[HSE] orthorhombic TiCo₂Al (Imm2), (100) facet, film 9.2 angstroms in thickness (remark: doubtful: it includes the strain energy of another functional's geometry): γ_surf = 2.66 J/m^2
[BEEF-vdW] hexagonal Ti₄AuZnC₂ (P6̄m2): electronic density of states near the Fermi level (within about 0.4 eV) = 0.738 states/eV per atom
[HSE] orthorhombic Ag₃AuS₂ (Ibam): lattice parameter a = 5.247 Å, b-axis length = 12.67 Å, c-axis lattice parameter = 7.321 Å, volumetric mass density = 7.981 g/cm^3, mean nearest-neighbour (NN) spacing = 2.475 Å, closest atom–atom distance = 2.361 Å [experiment: Ag3AuS2 (uytenbogaardtite, R-3c): density = 8.3 g/cm³]
[HISS] Rb2AgAuH6 (I4/mmm), (100) surface, 8.7 Å film: electron affinity (EA) = 1.78 eV
[r²SCAN] Ruddlesden–Popper Sr₄Cr₃O₁₀, N-on-O substitution (NO) (site 2 of 4), 5% N substitution (remark: not the ground state): lattice parameter a = 3.817 Å, c-axis lattice parameter = 27.85 Å, mean dopant–neighbour distance over the 2 closest atoms = 1.828 Å, relative change in mean atomic volume = 0.764 %
[r²SCAN] monoclinic Mg₂La₃In (C2/m): lattice parameter a = 5.591 Å, b-axis length = 16.83 Å, c-axis lattice parameter = 3.998 Å
[DFT-LDA] Ca2MnI6, sheet: highest spin magnetic moment among all atomic sites = 4.759 μ_B
[HSE] Hf2ZrTaSi2 (Fmm2), (110) surface, 8.9 Å film: vacuum work function = 3.64 eV
[MVS] tetragonal LaNiO₂ (P4/mmm), Ce-on-La substitution (CeLa), on 1 of 8 sublattice sites (remark: doubtful): electronic density of states near the Fermi level (within about 0.4 eV) = 0.289 states/eV per atom, spin polarization around the Fermi energy = -24.94 %, cell spin magnetic moment = 6.074 μ_B, highest spin magnetic moment among all atomic sites = 0.892 μ_B
[GGA-PBEsol] orthorhombic Zr₃CAs (Cmcm): Debye temperature ΘD from the average sound velocity = 480.0 K
[r²SCAN] tetragonal ScCu₆Si₂ (P4/mmm): electronic density of states near the Fermi level (within about 0.4 eV) = 0.332 states/eV per atom
[GGA-PBEsol] tetragonal V₄Rh₄Co (I4/mmm): electronic density of states near the Fermi level (within about 0.2 eV) = 1.024 states/eV per atom, arithmetic mean of the Voigt and Reuss shear moduli = 68.63 GPa, modulus of elasticity (Hill average) = 189.0 GPa, elastic stiffness constant C11 = 299.0 GPa, elastic stiffness constant C12 = 270.0 GPa, elastic stiffness constant C13 = 210.3 GPa
[DFT-LDA] c-boron monophosphide, (110) facet, film 9.6 angstroms in thickness: valence band maximum below the vacuum level = 5.75 eV
[HSE] orthorhombic Cs₂AgVS₄ (Fddd), (010) facet, film 10.5 angstroms in thickness: mean nearest-neighbour (NN) spacing = 2.496 Å, height difference between the highest and lowest nuclei in the film = 9.365 Å, closest atom–atom distance = 2.131 Å
[r²SCAN] tetragonal ScCo₄Sb₂ (P4₂/mnm), (100) facet, film 10.9 angstroms in thickness: electronic density of states near the Fermi level (within about 0.2 eV) = 0.458 states/eV per atom, spin polarization around the Fermi energy = -48.35 %, highest spin magnetic moment among all atomic sites = 1.996 μ_B
[r²SCAN] tetragonal LaRhPF (P4/nmm): lattice parameter a = 3.924 Å, c-axis lattice parameter = 8.769 Å, volumetric mass density = 7.177 g/cm^3, mean nearest-neighbour (NN) spacing = 2.477 Å, closest atom–atom distance = 2.383 Å
[r²SCAN+rVV10] trigonal Pd₁₃Al₉ (P3̄m1), Pt-on-Pd substitution (PtPd) (site 1 of 4), on 1 of 26 sublattice sites: electronic density of states near the Fermi level (within about 0.4 eV) = 0.294 states/eV per atom
[SevenNet-l3i5 (machine-learned potential)] triclinic Cu₃Nb₂O₈ (P1̄), Ca-on-Cu substitution (CaCu) (site 1 of 2), on 1 of 6 sublattice sites (remark: not the ground state): energy of substitution = -5.15 eV
[DFT-LDA] rhombohedral tetraaluminium tricarbide, Sb-on-C substitution (SbC) (5-fold site), on 1 of 27 sublattice sites (remark: doubtful: it includes the strain energy of another functional's geometry): energy of substitution = 5.90 eV
[PET-OMat-S (machine-learned potential)] monoclinic Y₄SiSbTe₂ (P2/m): arithmetic mean of the Voigt and Reuss shear moduli = 33.74 GPa, modulus of elasticity (Hill average) = 84.87 GPa, Poisson's ratio (Voigt–Reuss–Hill average) = 0.258
[HSE] tetragonal K₄H₃F (I4/mmm), (100) facet, film 13.7 angstroms in thickness: calculated Eg = 3.83 eV
[GGA-PBEsol] Ag2S (Cmcm), Pt substituting for Ag (6-fold site), 1 in 16: lattice parameter a = 4.497 Å, b-axis length = 7.403 Å, c-axis lattice parameter = 7.189 Å, mean dopant–neighbour distance over the 2 closest atoms = 2.274 Å, relative change in mean atomic volume = 2.512 %
[r²SCAN] tetragonal CdSnS₂ (P4/mmm), neutral S on the Sn site (SSn), supercell of 32 atoms: electronic density of states near the Fermi level (within about 0.4 eV) = 0.204 states/eV per atom
[r²SCAN+D3(BJ)-ATM] hexagonal aluminium diboride (P6/mmm), (101̄1) facet, film 6.1 angstroms in thickness: vacuum work function = 4.56 eV
[r²SCAN] hexagonal Nb₂PtAl₃ (P6₃/mmc), (101̄0) facet, film 9.0 angstroms in thickness: γ_surf = 2.08 J/m^2
[vdW-DF2] MgAuZn2 (I4/mmm): calculated Eg = 0.00 eV
[GAM] monoclinic calcium monoaluminate (P2₁/m), Na-on-Al substitution (NaAl) (site 1 of 2), on 1 of 8 sublattice sites: cell spin magnetic moment = 2 μ_B, highest spin magnetic moment among all atomic sites = 0.454 μ_B
[HSE] orthorhombic ScTi₂N₂ (Immm) (remark: doubtful: it includes the strain energy of another functional's geometry): E_f = -1.66 eV/atom
[HSE] V2NiCu (P4/mmm), (110) surface, 7.0 Å film: vacuum work function = 4.08 eV
[GGA-PBEsol] trigonal Ti₂CuAl (P3m1): electronic density of states near the Fermi level (within about 0.4 eV) = 0.922 states/eV per atom
[HISS] tetragonal ScFe₂Al₄ (I4/mmm), neutral Sc on the Al site (ScAl), supercell of 28 atoms: electronic density of states near the Fermi level (within about 0.4 eV) = 0.323 states/eV per atom, spin polarization around the Fermi energy = -13.33 %, cell spin magnetic moment = 18.61 μ_B, highest spin magnetic moment among all atomic sites = 2.848 μ_B
[GGA-PBEsol] BaSr4Ca8 (C2/m), (001) surface, 16.4 Å film: electronic density of states near the Fermi level (within about 0.2 eV) = 1.265 states/eV per atom